First-principles data

Q: What does r2SCAN+rVV10 give for ZrSnSiO6 in Pmna?
A: The calculated smallest direct band-gap energy Eg,dir is 3.35 eV.

Experimentally, LaGaO3 (orthorhombic perovskite, Pnma) has a band gap of 4.4 eV.
Q: What does r2SCAN give for LaGaO3 in R-3 (no spin)?
A: The calculated smallest direct band-gap energy Eg,dir is 4.56 eV.